DFT results

TS for the homogeneous vapor-phase exchange of ligands that converts Rh(CH2CHCH2)(CO)2 and AlH3 into RhH(CO)2 and AlH2(CH2CHCH2), S = 0 pathway, step 1 of 2 | ωB97X-D3(BJ) | scissile Rh–C bond distance 2.13 Å | MBO of the Rh–C bond that breaks in the reaction 1.80 | scissile Al–H bond distance 1.74 Å | MBO of the Al–H bond that breaks in the reaction 0.57 | Rh-H bond distance (bond that forms during the reaction) 1.78 Å | Mayer bond index of the Rh-H bond that the reaction creates 0.40
product complex of the gas-phase protolysis Rh(CH2CHCHCH2)Cp + N2H4 → Rh(CH2CHCHCH2)(NH2NH) + CpH, 2S+1 = 1 | ωB97X-D3(BJ) | scissile Rh–C bond distance 2.24 Å | MBO of the Rh–C bond that breaks in the reaction 0.97 | scissile H–N bond distance 2.53 Å | MBO of the H–N bond that breaks in the reaction 0.00 | Rh-N bond distance (bond that forms during the reaction) 2.02 Å | Mayer bond index of the Rh-N bond that the reaction creates 1.12
gas-phase formation of RhCl(CO)2 and Al(CH2CHCH2)Cl2 from Rh(CH2CHCH2)(CO)2 and AlCl3 via ligand exchange | ωB97X-D3(BJ) | reacting Rh-C bond length in reactant 1 2.17 Å | Rh–C Mayer bond order in the first reactant (reacting bond) 1.51 | q_Hirshfeld(Rh) in the first reactant 0.16 e | r(Al-Cl) for the reacting bond of reactant 2 2.07 Å | Mayer bond order of the reacting Al-Cl bond in the second reactant 1.27 | Al Hirshfeld charge (reactant 2) 0.54 e
the gas-phase ligand exchange Rh(cod)Cp + AlH3 → RhH(cod) + AlH2Cp, cod: 1,5-cyclooctadiene | ωB97X-D3(BJ) | reacting Rh-C bond length in reactant 1 2.22 Å | Rh–C Mayer bond order in the first reactant (reacting bond) 1.81 | q_Hirshfeld(Rh) in the first reactant 0.35 e | r(Al-H) for the reacting bond of reactant 2 1.59 Å | Mayer bond order of the reacting Al-H bond in the second reactant 0.95 | Al Hirshfeld charge (reactant 2) 0.49 e
transition state of the gas-phase protolysis Rh(EtCp)(CO)2 + HI → RhI(CO)2 + EtCpH, singlet path; EtCpH: 1-ethylcyclopentadiene | ωB97X-D3(BJ) | breaking Rh–C bond length 2.22 Å | bond order (Mayer) of the Rh–C bond undergoing cleavage 1.65 | breaking H–I bond length 2.02 Å | bond order (Mayer) of the H–I bond undergoing cleavage 0.49 | forming Rh–I bond length 3.68 Å | MBO(Rh···I) for the bond being formed 0.11
the gas-phase ligand exchange Rh(MeCp)(chd) + AlH3 → RhH(chd) + AlH2(MeCp), chd: 1,3-cyclohexadiene | ωB97X-D3(BJ) | reacting Rh-C bond length in reactant 1 2.20 Å | Rh–C Mayer bond order in the first reactant (reacting bond) 1.85 | q_Hirshfeld(Rh) in the first reactant 0.33 e | r(Al-H) for the reacting bond of reactant 2 1.59 Å | Mayer bond order of the reacting Al-H bond in the second reactant 0.95 | Al Hirshfeld charge (reactant 2) 0.49 e
product complex of the gas-phase ligand exchange RhCp(CO)2 + AlH3 → RhH(CO)2 + AlH2Cp, 2S+1 = 1 | ωB97X-D3(BJ) | scissile Rh–C bond distance 3.74 Å | MBO of the Rh–C bond that breaks in the reaction 0.00 | scissile Al–H bond distance 1.84 Å | MBO of the Al–H bond that breaks in the reaction 0.39 | Rh-H bond distance (bond that forms during the reaction) 1.67 Å | Mayer bond index of the Rh-H bond that the reaction creates 0.50
reaction intermediate of Rh(CH2CHCH2)(CO)2 + Si2H6 → RhH(CO)2 + CH2CHCH2SiH2SiH3 (ligand exchange, gas phase), singlet, with only the breaking Rh–C and forming Rh–H bonds present among the reacting bonds | ωB97X-D3(BJ) | scissile Rh–C bond distance 2.15 Å | MBO of the Rh–C bond that breaks in the reaction 1.53 | scissile Si–H bond distance 2.28 Å | MBO of the Si–H bond that breaks in the reaction 0.13 | Rh-H bond distance (bond that forms during the reaction) 1.58 Å | Mayer bond index of the Rh-H bond that the reaction creates 0.76
TS for the homogeneous vapor-phase exchange of ligands that converts Rh(CH2CHCH2)3 and Al(C2H5)3 into Rh(CH2CHCH2)2(C2H5) and Al(CH2CHCH2)(C2H5)2, S = 0 pathway, step 1 of 2 | ωB97X-D3(BJ) | scissile Rh–C bond distance 2.31 Å | MBO of the Rh–C bond that breaks in the reaction 0.64 | scissile Al–C bond distance 2.08 Å | MBO of the Al–C bond that breaks in the reaction 0.67 | Rh-C bond distance (bond that forms during the reaction) 2.31 Å | Mayer bond index of the Rh-C bond that the reaction creates 0.47
TS for the homogeneous vapor-phase exchange of ligands that converts Rh(CH2CHCH2)(CO)2 and BH3 into RhH(CO)2 and BH2CH2CHCH2, S = 0 pathway, step 1 of 2 | ωB97X-D3(BJ) | scissile Rh–C bond distance 2.14 Å | MBO of the Rh–C bond that breaks in the reaction 1.78 | scissile B–H bond distance 1.23 Å | MBO of the B–H bond that breaks in the reaction 0.83 | Rh-H bond distance (bond that forms during the reaction) 2.05 Å | Mayer bond index of the Rh-H bond that the reaction creates 0.14
gas-phase silylation Rh(EtCp)(CO)2 + SiH4 → Rh(SiH3)(CO)2 + EtCpH, EtCpH: 1-ethylcyclopentadiene | ωB97X-D3(BJ) | reacting Rh-C bond length in reactant 1 2.22 Å | Rh–C Mayer bond order in the first reactant (reacting bond) 1.67 | q_Hirshfeld(Rh) in the first reactant 0.21 e | r(H-Si) for the reacting bond of reactant 2 1.48 Å | Mayer bond order of the reacting H-Si bond in the second reactant 0.96
gas-phase protolysis RhCp(CO)2 + HI → RhI(CO)2 + CpH | ωB97X-D3(BJ) | reacting Rh-C bond length in reactant 1 2.23 Å | Rh–C Mayer bond order in the first reactant (reacting bond) 1.68 | q_Hirshfeld(Rh) in the first reactant 0.21 e | r(H-I) for the reacting bond of reactant 2 1.61 Å | Mayer bond order of the reacting H-I bond in the second reactant 0.99